Calculated properties

| Crystal | Symmetry | Case | Theory | Remark | Result |
|---|---|---|---|---|---|
| dissociation of adsorbed CH3CH2I into adsorbed CH3CHI and H on Cl-precovered Ir(111) (7.8 Cl atoms per nm²) | - | 1.03 nm² cell | harmonic transition-state theory on r2SCAN+rVV10//rev-vdW-DF2 | the same calculation in rev-vdW-DF2 missed its lab check on clean surfaces' barriers; the barrier may be too high, as the path starts above the reactants' lowest state; the layer rearranges into a higher form than its reference, and a lower one may exist; the search may have missed a lower arrangement of the layer | log10 k_fwd (s⁻¹) at 200 °C -3.2; log10 k_fwd (s⁻¹) at 300 °C -0.5; log10 k_fwd (s⁻¹) at 400 °C 1.4; 300 °C reverse rate constant per site at unit coverages, log10(k/s⁻¹) 6.5; log10 of the reactive sticking coefficient at 300 °C, neglecting site blocking by the layer -12.6 |
| gas-phase reaction B(SiH3)3 → B(SiH3)2 + SiH3 | - | - | a collision-limit estimate on CCSD(T)//PBE0-D3(BJ) | not checked against measurements | log10 of the upper-bound first-order rate constant (s⁻¹) in the high-pressure limit at 200 °C -18.4; log10 of the upper-bound first-order rate constant (s⁻¹) in the high-pressure limit at 300 °C -12.0; log10 of the upper-bound first-order rate constant (s⁻¹) in the high-pressure limit at 400 °C -7.4 |
| the first transition state in the aqueous cleavage of the Y-O bond of Y(OH)2(H2O)-OY(OH)2(H2O) (a cluster model of Y2O3) by H3PO4 | - | 3 further explicit waters, etchant at 1 mol/L, a path on which the metal first binds the new group; at this point: Y-O forms | B3LYP-D4/C-PCM | - | Y–O distance to the leaving group 2.236 Å; imaginary frequency magnitude 62 cm⁻¹; Y-O distance (forming bond) 3.192 Å; ∠(forming bond, bond to LG) 81 degrees |
| oxidation of the Si-Ge bond in the SiGe cluster model Si(OH)3-Ge(SiH3)3 by aqueous peracetic acid | - | 3 further explicit waters, etchant at 1 mol/L, multistep oxidation | ωB97M-V/SMD//B3LYP-D4 | this method missed its lab check; ωB97M-V's barriers for Ge and SiGe are far above those from measured etch rates | ΔG‡ component at 25 °C from the electronic energy in vacuum -16.7 kJ mol⁻¹; continuum solvation component of the Gibbs free energy barrier at 25 °C 17.6 kJ mol⁻¹; zero-point component ΔE_ZPE of the Gibbs activation energy at 25 °C 11.2 kJ mol⁻¹; thermal enthalpy contribution to the Gibbs free energy of activation at 25 °C -6.0 kJ mol⁻¹; -TΔS term in the Gibbs free energy barrier at 25 °C 68.0 kJ mol⁻¹ |
| amorphous GaZnO_x (Ga/Zn = 5/1) | - | O atom (bonded to 3 Ga; 3.03 Å from the defect) at an O vacancy (charge +2; the missing O was bonded to 3 Ga; nearest metals Ga at 2.0 Å, Ga at 2.1 Å, Ga at 2.7 Å, Ga at 2.9 Å and Ga at 3.3 Å) | HSE06 on r2SCAN geometries | such values missed their lab check; a learned potential made the glass; includes a lasting rearrangement of the glass | ¹⁷O C_Q 5.37 MHz |
| post-reaction complex of the ligand exchange WH2Cl4 + SiH4 → WH3Cl3 + SiH3Cl in the gas phase | - | singlet | ωB97X-V | - | distance between the Si and Cl atoms that become bonded in the reaction 2.06 Å; Si-Cl Mayer bond order (bond formed by the reaction) 1.09 |
| rutile GeO2 | P4_2/mnm | substitutional vanadium on the Ge site, charge 0, spin 1/2, about D2h symmetry, nucleus: Ge with 6 O at 1.87 to 1.92 Å, 2.89 Å from the atom with the most spin, mean of 2 alike | hybrid DFT (HSE06) | the isotropic part lacks core polarization | ⁷³Ge isotropic HF parameter a -25.9 MHz; ⁷³Ge axial hyperfine parameter b (defined by A∥ = a + 2b) -0.51 MHz |
| Si(100)-(2×1) with the dangling bond of each dimer atom saturated by H | - | band of the Si-H stretch of SiH bonded to three Si (one mode per cell) at the reacting site before the step Si-H* + B2H6 → Si-B2H5* + H2, 1.2 nm² cell | rev-vdW-DF2 | - | harmonic normal-mode frequency 2081 cm⁻¹ |
| amorphous InGaZnO4 | - | reaction Zn-O + H2S → Zn-SH + H-O of one molecule with one Zn-O bond, at one 2.06 Å bond picked as typical, with the attacked Zn bonded to 5 O, and the leaving O to 1 Ga, 1 Zn and 2 In at angles of 95°, 104° and 125° to the bond | PBE0-D3(BJ) on r2SCAN+rVV10 geometries | a learned potential made the glass; the molecule falls apart with no barrier | calculated Eg(Γ) of the product cell 3.17 eV |
| bare Cu(111) | - | N atom (in C8H24N4Ta; bonded to 2 C and Ta; one of 4 alike) of the adsorbed product of the step Ta(NMe2)5 → Ta(NMe2)4* + NMe2*, coverage 1.14 per nm² | r2SCAN ΔSCF on r2SCAN+rVV10 geometries | not checked against measurements; the product may have lower forms; the hole is probably overscreened in this small cell | core-level N 1s binding-energy shift (relative to N bonded to 2 C and Ta in gaseous Ta(NMe2)5, a mean over 5 such atoms, after adding the adsorbate-free surface's work function) 0.97 eV; final-state (screening) part of the N 1s shift (relative to N bonded to 2 C and Ta in gaseous Ta(NMe2)5, a mean over 5 such atoms, after adding the adsorbate-free surface's work function) -1.87 eV |
| amorphous InZnO_x (In/Zn = 1/2) | - | O atom (bonded to 1 In and 3 Zn; 3.24 Å from the defect) at an O vacancy holding one H (charge +1; as H on metal; the missing O was bonded to 4 Zn; nearest metals Zn at 1.9 Å, Zn at 1.9 Å, Zn at 2.4 Å, Zn at 3.1 Å and Zn at 3.2 Å) | HSE06 on r2SCAN geometries | such values missed their lab check; a learned potential made the glass | ¹⁷O C_Q 3.36 MHz |
| Mn on the Si site at the coincidence interface between B20 CoSi(001) and O-terminated α-quartz SiO2(0001) | - | substituting for Si 1.3 Å from the interface plane, one solute atom per 1.54 nm², matched at 8:7 surface cells, rotated by 0°, SiO2 strained by 2.9% and 1.8% | DFT (r2SCAN) | not checked against measurements; an idealized interface, with no sites tried inside the SiO2; the partner has distorted; r2SCAN probably overstates its magnetism; the host has moments that may be an artifact; the interface was relaxed in a higher electronic state | solute segregation energy, referenced to a substitutional site in bulk CoSi (negative values favour segregation) -0.66 eV |
| bare Mo(110) | - | Si atom (in C2H6FSi; bonded to F and 2 C, and to 2 Mo of the surface) of reacted SiMe3F (split into C2H6FSi (on Mo) and CH3 (on Mo)), coverage 0.89 per nm² | r2SCAN on r2SCAN+rVV10 geometries | other products may be lower | ground-state q_Bader(Si) 1.76 e; Bader charge of Si with the core hole (hole charge included) 1.14 e; extra electrons in the adsorbate's Bader volumes with the core hole relative to the ground state (overestimate of charge transfer) 0.92 |
| platinum in place of an palladium atom in amorphous Pd80Si20 | - | mean over sites | RPBE on r2SCAN geometries | the same calculation in r2SCAN missed its lab check; a learned potential made the glass; sites were chosen for an easy hop of the host's atom | vacancy-hop activation energy relative to Pd self-diffusion (migration barrier difference minus binding energy) 0.09 eV |
| monoclinic HfO2 | P2_1/c | pair made of substitutional Ta on the Hf site and substitutional C on the O site, charge 0, spin 1/2, on the O site with 4 Hf at a mean 2.20 Å, about C1 symmetry, nucleus: O with 3 Hf at 2.14 to 2.24 Å and 1 Ta at 2.22 Å, 2.53 Å from the atom with the most spin | hybrid DFT (HSE06) | this charge is never the stable one | oxygen-17 hyperfine interaction tensor eigenvalue closest to zero -17.1 MHz; ¹⁷O A-tensor eigenvalue of intermediate magnitude -17.7 MHz; ¹⁷O HFC principal value Aii (greatest in magnitude) -47.3 MHz; core contribution to the ¹⁷O Fermi contact term 7.75 MHz |
| wurtzite ZnO with Ga on 4.17% of the cation sites and compensating vacancies on 2.08% of the cation sites | - | stress-free, one quasi-random Zn45Ga2O48 cell, uniform polarization reversal through the layered hexagonal structure | DFT (r2SCAN) | not checked against measurements | polarization switching barrier 103.8 meV per formula unit; energy of the switched state referenced to the as-built state, dopants staying on the same sites 0.5 meV per formula unit |